First-principles data

According to DFT-LDA, wurtzite Al0.67Sc0.33N with Y on 16.7% of the cation sites ((0001) film at +3% biaxial strain, one quasi-random Al24Sc16Y8N48 cell, single domain) (remark: the same calculation in r2SCAN+rVV10 missed its lab check) has a d33,f along the film normal of 33.10 pm/V.
According to DFT (PBEsol), polar o-ZrO₂ with 6.25% of the cations replaced by Ge ((001) layer strained biaxially by 0%, random alloy modelled by a single Zr₃₀Ge₂O₆₄ SQS, no domain walls, long axis as 1 and polarization direction as 3, fluorite taken as the nonpolar reference) (remark: not checked against measurements) has a d33,f along the film normal of -4.81 pm/V.
At the r²SCAN+rVV10 level, wz-AlN ((0001) film, equibiaxial in-plane strain +1%, uniformly polarized single domain) (remark: not checked against measurements) shows a d33,f along the film normal of 4.78 pm/V.
At the DFT-LDA level, polar orthorhombic (Pca21) HfO2 with La on 6.25% of the cation sites and Nb on 6.25% of the cation sites ((001) film at -2% biaxial strain, one quasi-random Hf28La2Nb2O64 cell, single domain, axis 1 the long one and 3 along the polarization as counted from fluorite) (remark: not checked against measurements) shows a d33,f along the film normal of -2.78 pm/V.
At the DFT (PBEsol) level, polar orthorhombic (Pca21) HfO₂ with Ba on 3.12% of the cation sites and compensating vacancies on 1.56% of the O sites ((111) layer strained biaxially by +2%, random alloy modelled by a single Hf₃₁BaO₆₃ SQS, no domain walls, long axis as 1 and polarization direction as 3, fluorite taken as the nonpolar reference) (remark: not checked against measurements) shows a d33,f along the film normal of -1.50 pm/V.
At the DFT (PBEsol) level, boron-doped wurtzite GaN (4.17% of cation sites) ((0001) thin film under +1% biaxial strain, one quasirandom Ga₄₆B₂N₄₈ supercell, monodomain state) (remark: the same calculation in r2SCAN+rVV10 missed its lab check) shows a d33,f along the film normal of 2.23 pm/V.
At the r²SCAN+rVV10 level, lanthanum-doped wurtzite AlN (33.3% of cation sites) ((0001) thin film under +1% biaxial strain, one quasirandom Al₃₂La₁₆N₄₈ supercell, monodomain state) (remark: this method missed its lab check) shows a d33,f along the film normal of 5.38 pm/V.
According to HSE06 hybrid DFT, polar o-Hf₀.₅Zr₀.₅O₂ with 6.25% of the cations replaced by Ge (0 GPa, Hf₁₅Zr₁₅Ge₂O₆₄ quasirandom supercell, single configuration, single domain, 1-axis on the long axis, 3-axis on the polarization vector as defined from cubic fluorite) (remark: not checked against measurements) has a d33,f piezo coefficient of a clamped thin film (c-axis direction) of -4.68 pm/V.